[MS2] zinc-blende SnGe, at a pressure of 6 GPa: enthalpy relative to the Pmma structure = -31.81 meV/atom